Formula	Space group	Case	Functional	Remark	Result	expt.
VPt3	Pm-3m	(111) surface, 4.5 Å film	r²SCAN	doubtful	vacuum work function 5.40 eV	-
PbZnS₂	R3m	-	PBEsol	-	ΔEf -0.57 eV per atom	-
TaNbCN	R3m	neutral C vacancy, 28-atom cell, from the pure elements	LDA	-	formation enthalpy 1.00 eV	-
TiSi	-	(001) film, about 10 Å thick, with C for the outermost Si	LDA	-	DOS within ~0.2 eV of EF 0.741 states/eV per atom	-
ZrPtGe₂	Pmn2₁	neutral platinum vacancy, supercell of 32 atoms	PBE	-	DOS within ~0.4 eV of EF 0.380 states/eV per atom	-
Zn₃SSeTe	P3m1	neutral zinc vacancy (next to 1 S and 3 Se), 36-atom host supercell, chemical potentials taken from the elemental phases	PBEsol	-	formation enthalpy 2.84 eV	-
Ge(111) surface	-	H-terminated 10.0 Å slab	r²SCAN	-	E_vac − E_CBM 4.05 eV	-
Fe₂NiO₃	-	(001)-cut slab, thickness ≈ 13 Å, Cr substituted for the outermost Fe	PBEsol	-	magnetization M 1.54 μB per atom	-
PbSnZnSe₃	P3m1	neutral lead vacancy, supercell of 24 atoms	rev-vdW-DF2	-	DOS within ~0.4 eV of EF 0.195 states/eV per atom	-
orthorhombic ZnGeN₂	Pna2₁	-	HSE06@PBE	-	calculated minimum vertical band gap 3.169 eV	band gap 3.3 eV (orthorhombic, direct)
w-BN(101̄0) surface	P6₃mc	film 8.8 angstroms in thickness	PBEsol	-	average nearest-neighbor distance 1.497 angstrom; slab thickness d between the centres of the outermost atoms 7.216 angstrom; shortest interatomic contact 1.391 angstrom	-
Ga₆Te₂SSe₃	-	ultrathin sheet	HSE06	doubtful: it includes the strain energy of another functional's geometry	ΔE_mix vs. isostructural 2D Ga₂TeSe and 2D Ga₂SSe -9.946 meV atom⁻¹	-
InGaPAs	P3m1	-	PBE+D4	-	calculated electronic gap between occupied and empty levels 0.000 eV	-
2H-SiC(101̄0) surface	P6₃mc	H-terminated 5.3 Å slab	rev-vdW-DF2	-	E_vac − E_CBM 1.65 eV	-
B1 ZrN	-	neutral nitrogen vacancy, nitrogen-rich, 32 atoms/cell	optB86b-vdW	doubtful: it includes the strain energy of another functional's geometry	formation enthalpy 3.68 eV	-
NaYS₂(112̄0) surface	R3̄m	film 8.0 angstroms in thickness	HSE06@PBE	-	VBM depth below vacuum 5.68 eV	-